Computed values

compound; symmetry; theory; result
cesium lithium silver chloride CsLiAg2Cl4; I-42m; r2SCAN+rVV10 shifted to the HSE06 gap; "n(E ⊥ c) at 589 nm 1.86; nc(589 nm) 1.74"
niobium rhodium telluride Nb2RhTe4; C2/m; r2SCAN; "reflectivity at 450 nm 47 %; reflectivity at 550 nm 45 %; reflectivity at 633 nm 43 %; reflectivity at 650 nm 43 %"
calcium bismuth oxide Ca2Bi2O5; P-1; r2SCAN shifted to the HSE06 gap; "index of refraction at 589 nm along a principal axis tilted 24° from b 2.14; n(589 nm) at 32° from c 2.19; refractive index at 589 nm for light polarized at 33° to a 2.23"
La2YCu2 intermetallic; P4/mbm; r2SCAN; compression modulus 50 GPa
Ca3AuSn3Bi2 intermetallic; P-62m; r2SCAN+rVV10; atomic volume 28.2 Å³ per atom
sodium lithium cerium sulfide Na3LiCe3S8; R-3m; r2SCAN shifted to the HSE06 gap; "n(E ⊥ c) at 589 nm 3.14; nc(589 nm) 2.53"
SrCaLaSbO6; Pc; r2SCAN; "average Sr Bader charge 1.62 e; average Ca Bader charge 1.57 e; average La Bader charge 2.16 e; average Sb Bader charge 3.03 e; average O Bader charge -1.40 e"
LiWF6; P-1; r2SCAN+U; ΘCW 0.16 K